Computed values

Cl6KLiPb (#149) by r2SCAN+rVV10 shifted to the HSE06 gap -> refractive index at 589 nm (across c) 1.92, refractive index at 589 nm (along c) 1.85
C12H14CdCl2N2 (#14) by r2SCAN+rVV10 shifted to the HSE06 gap -> refractive index at 589 nm (at 27° from a) 1.61, refractive index at 589 nm (along b) 1.87, refractive index at 589 nm (at 26° from c) 1.90
CeCs3La2Se6 (#12) by r2SCAN+rVV10 shifted to the HSE06 gap -> refractive index at 589 nm (perpendicular to the ab plane) 2.06, refractive index at 589 nm (along a) 2.13, refractive index at 589 nm (along b) 2.13
CaNa2Se4Zr (#10) by r2SCAN+rVV10 shifted to the HSE06 gap -> refractive index at 589 nm (at 42° from c) 2.61, refractive index at 589 nm (along b) 2.87, refractive index at 589 nm (at 24° from a) 2.98
RaAsH (R3m) by r2SCAN+rVV10 shifted to the HSE06 gap -> refractive index at 589 nm (across c) 3.01, refractive index at 589 nm (along c) 2.72
KTlBr4 (Pnna) by r2SCAN+rVV10 shifted to the HSE06 gap -> refractive index at 589 nm (along a) 2.04, refractive index at 589 nm (along b) 2.08, refractive index at 589 nm (along c) 2.07
scandium oxide fluoride (#14) by r2SCAN shifted to the HSE06 gap -> refractive index at 589 nm (at 27° from a) 1.75, refractive index at 589 nm (along b) 1.81, refractive index at 589 nm (at 25° from c) 1.83
scandium tungstate (#13) by r2SCAN shifted to the HSE06 gap -> refractive index at 589 nm (along b) 2.17, refractive index at 589 nm (at 46° from c) 2.24, refractive index at 589 nm (at 28° from a) 2.29
O8PrSe2Tl (#148) by r2SCAN shifted to the HSE06 gap -> refractive index at 589 nm (across c) 1.81, refractive index at 589 nm (along c) 1.83
lithium cobalt arsenate (#11) by r2SCAN+U shifted to the HSE06 gap -> refractive index at 589 nm (at 55° from a) 1.85, refractive index at 589 nm (along b) 1.86, refractive index at 589 nm (at 32° from c) 1.90
C14H10Br2CoN2S2 (P2/c) by r2SCAN+rVV10 shifted to the HSE06 gap -> refractive index at 589 nm (at 15° from a) 1.69, refractive index at 589 nm (at 38° from c) 1.96, refractive index at 589 nm (along b) 1.97
Li2AgAsSe4 (I-4) by r2SCAN+rVV10 shifted to the HSE06 gap -> refractive index at 589 nm (across c) 3.07, refractive index at 589 nm (along c) 3.41
copper germanium sulphide (#43) by r2SCAN shifted to the HSE06 gap -> refractive index at 589 nm (along a) 3.37, refractive index at 589 nm (along b) 3.68, refractive index at 589 nm (along c) 3.44
AgBr6KTi (#163) by r2SCAN+rVV10 shifted to the HSE06 gap -> refractive index at 589 nm (across c) 2.95, refractive index at 589 nm (along c) 2.25
LiGeF3 (R-3) by r2SCAN+rVV10 shifted to the HSE06 gap -> refractive index at 589 nm (across c) 1.66, refractive index at 589 nm (along c) 1.58
In2Po4Zn (#82) by r2SCAN+rVV10 shifted to the HSE06 gap -> refractive index at 589 nm (across c) 4.80, refractive index at 589 nm (along c) 4.61
NpPo2Rb (#166) by r2SCAN+rVV10 shifted to the HSE06 gap -> refractive index at 589 nm (across c) 3.20, refractive index at 589 nm (along c) 2.84
RbLi(NH2)2 (Pnma) by r2SCAN+rVV10 shifted to the HSE06 gap -> refractive index at 589 nm (along a) 1.67, refractive index at 589 nm (along b) 1.67, refractive index at 589 nm (along c) 1.69
C6H8Cl2CuN4 (#2) by r2SCAN+rVV10 shifted to the HSE06 gap -> refractive index at 589 nm (at 18° from a) 1.66, refractive index at 589 nm (along b) 1.82, refractive index at 589 nm (at 17° from c) 1.85
B3Cl6H6N3 (#62) by r2SCAN+rVV10 shifted to the HSE06 gap -> refractive index at 589 nm (along a) 1.72, refractive index at 589 nm (along b) 1.67, refractive index at 589 nm (along c) 1.68
C10H8FNO4 (#2) by r2SCAN+rVV10 shifted to the HSE06 gap -> refractive index at 589 nm (at 37° from b) 1.52, refractive index at 589 nm (at 6° from a) 1.90, refractive index at 589 nm (at 37° from c) 3.19
Cs2O12TeW3 (#173) by r2SCAN shifted to the HSE06 gap -> refractive index at 589 nm (across c) 2.13, refractive index at 589 nm (along c) 2.10
As2AuNa5 (#166) by r2SCAN shifted to the HSE06 gap -> refractive index at 589 nm (across c) 2.89, refractive index at 589 nm (along c) 5.16
AcO6PdTe (#163) by r2SCAN shifted to the HSE06 gap -> refractive index at 589 nm (across c) 2.39, refractive index at 589 nm (along c) 2.06